Simulation summary

formula; space group; functional; plasma frequency [eV]; rms Fermi velocity ⟨v_F²⟩^(1/2) [×10⁵ m/s]; resistivity–mean free path product (ρλ) [×10⁻¹⁶ Ω m²]; smallest principal plasma frequency [eV]; ħω_p (max) [eV]; ρ0λ along the best axis [×10⁻¹⁶ Ω m²]
ZnAu2AgSc4; R-3m; r²SCAN; 4.19; 4.61; 13.6; 4.04; 4.26; 13.2